Simulation summary

Crystal & Symmetry & Case & Theory & Result \\
\hline
Sc3Ag2Ga4 & C2/m, monoclinic & (001) slab, 21.8 Å film & GGA-PBEsol & surface energy σ 1.22 J/m2 \\
TiRu6Al5 & I4/mmm, tetragonal & neutral Al vacancy (site 1 of 3), 24-atom cell & GGA-PBEsol & N(E) within ~0.4 eV of E_F 0.860 states/eV per atom \\